Li4Ca(BO3)2 (Pnnm), N on O's site, site 4g at 0.25 0.86 0, in the growth that favours it most
functional: r2SCAN with HSE06 band edges
charge-state +2 formation energy (E_F at the VB maximum): 1.86 eV
charge-state +1 formation energy (E_F at the VB maximum): 1.35 eV
charge-state 0 formation energy (E_F at the VB maximum): 2.13 eV
charge-state -1 formation energy (E_F at the VB maximum): 5.35 eV

CaFe4Al8 (I4/mmm), (101) surface, ending in CaFe2Al2 over Al and, on the other side, ending in Al over Al and Fe2Al2
functional: r²SCAN
avg. surface energy γ_s: 1.70 J/m²
directionally averaged mean tensile surface stress f: 0.5 N/m

rhombohedral sodium hexafluoroarsenate(V), (0001) slab, terminated by a half-occupied layer of Na over 3 F
functional: r²SCAN
theoretical band gap at the surface: 6.22 eV

rhombohedral gallium trifluoride, (11-20) slab, terminated by a half-occupied layer of F over a half-occupied layer of F and F, from the bulk band edges
functional: r²SCAN
ionisation energy: 12.33 eV